| formula | space group | theory | result |
|---|---|---|---|
| MgxZn1−xO (x = 0.3125)/MgxZn1−xO (x = 0.375) heterojunction (substrate: GaN(0001)) | - | HSE06 with spin–orbit coupling | conduction band offset (Mg0.375Zn0.625O relative to Mg0.3125Zn0.6875O) 0.0915 eV; computed band gap of Mg0.3125Zn0.6875O 3.14 eV; computed band gap of Mg0.375Zn0.625O 3.33 eV |
| Cs3Rb(SeO3)2 | P-3m1 | r²SCAN+rVV10 | G-modulus 10 GPa; Young's modulus E 27 GPa |
| Hg0.375Cd0.125Mg0.5Te/CdxMg1−xTe (x = 0.3125) heterojunction (substrate: CdTe(110)) | - | HSE06 with spin–orbit coupling | conduction band offset (Cd0.3125Mg0.6875Te relative to Hg0.375Cd0.125Mg0.5Te) 0.669 eV; valence band offset (Hg0.375Cd0.125Mg0.5Te relative to Cd0.3125Mg0.6875Te) 0.317 eV; computed band gap of Hg0.375Cd0.125Mg0.5Te 1.31 eV; computed band gap of Cd0.3125Mg0.6875Te 2.29 eV |
| CdIn2GeN4 | Pmn21 | DFT-r2SCAN | crystal density 6.81 g/cm3; decomposition energy (negative if stable) -3 meV atom⁻¹; cohesive energy E_c 3.72 eV per atom |